Calculated properties

orthorhombic ZrSr5BaO8 (Immm) was studied in MACE-MPA-0 (machine-learned potential), where its E_f equals -2.98 eV atom⁻¹.

Within LDA, tetragonal Ni3Fe (I4/mmm) (remark: doubtful: it includes the strain energy of another functional's geometry) is found to have an E_f of -0.02 eV atom⁻¹.

Within vdW-DF-C09, V2Sn (I4/mmm) is found to have an E_f of -0.08 eV atom⁻¹.

AgIn2PSe2 (I-4m2) was studied in r2SCAN+rVV10 (remark: doubtful: it includes the strain energy of another functional's geometry), where its E_f equals -0.44 eV atom⁻¹.

Within HSE06, L10 NiFe (P4/mmm) (remark: doubtful: it includes the strain energy of another functional's geometry) is found to have an E_f of -0.15 eV atom⁻¹.

tetragonal V5S2 (I4/mmm) was studied in r2SCAN+SOC (remark: doubtful: it includes the strain energy of another functional's geometry), where its E_f equals -0.62 eV atom⁻¹.

cubic GaAgTe2 (F-43m) was studied in r²SCAN, where its E_f equals -0.23 eV atom⁻¹. In experiments on GaAgTe2 (I-42d), the formation enthalpy is -119.6 kJ/mol (298 K, EMF).

Within OFR2, hexagonal PdYSi (P63/mmc) is found to have an E_f of -0.96 eV atom⁻¹.

monoclinic YGe2 (C2/m) was studied in PBEsol, where its E_f equals -0.60 eV atom⁻¹.

cubic LiCo2Si (Fm-3m) was studied in LDA, where its E_f equals -0.53 eV atom⁻¹.

tetragonal Nb2YKO6 (I-42m) was studied in SevenNet-l3i5 (machine-learned potential), where its E_f equals -2.56 eV atom⁻¹.

Within PBEsol, monoclinic BiNaS2 (Cm) is found to have an E_f of -0.67 eV atom⁻¹.